{"formula": "GeSi3", "sg": "P-4m2", "case": "Zr_Si, ordered alloy, Wyckoff 2g, site coordination 2 Si + 2 Ge, d_avg = 2.38 Å, all Δμ = 0 vs. the pure elements", "xc": "rev-vdW-DF2 with HSE06 band edges", "remark": "not checked against measurements", "formation energy with the Fermi level at midgap [eV]": 1.83, "most stable charge state with the Fermi level at midgap [e]": 0.00}
{"formula": "the gas-phase reaction BCl2(NEt2) → BCl2(NHEt) + C2H4", "xc": "r²SCAN-D4//PBE0-D3(BJ)", "remark": "not checked against measurements", "enthalpy of reaction at 298 K [kJ mol⁻¹]": 81.7}
{"formula": "diamond cubic silicon", "case": "N_Si-Al_Si pair, charge -1, spin 1/2, about Cs symmetry, nucleus: N with 2 Si at 1.79 Å and 1 Al at 1.95 Å, part of the defect, 3.03 Å from the atom with the most spin", "xc": "r²SCAN on HSE06 geometries", "remark": "in a test radical the isotropic part was over 25% off the all-electron value", "isotropic hyperfine parameter A_iso of ¹⁴N [MHz]": 39.6, "¹⁴N anisotropic hyperfine constant b (A∥ = a + 2b) [MHz]": 2.84}
{"formula": "6-atom molybdenum cluster supported on monolayer SnS2 in the 1T phase", "xc": "r²SCAN+rVV10", "remark": "this method missed its lab check; reactions weren't searched for, so a lower one may exist", "energy of the surface-bond-breaking configuration relative to the lowest-energy intact configuration [eV]": -7.96}